Computed values

Crystal  Functional  Remark  Result
crystalline Ta₃HfC₄/a-Al₂O₃, interfacial oxygen 2 nm⁻²  r2SCAN meta-GGA  a learned potential made the glass; this method failed its lab check  WF_eff 4.810 eV
HfTe₂(0001) on top of Fe₃Al₂Si₃(001)  r2SCAN+rVV10  this method failed a lab check: work of separation  work of separation W_sep 0.86 J/m^2
CuAl(11-2) on top of WS₂(0001)  r2SCAN+rVV10  this method failed a lab check: work of separation  work of separation W_sep 0.57 J/m^2
HfGa3 on AlN(000-1)  r2SCAN meta-GGA  -  interface energy 1.88 J/m^2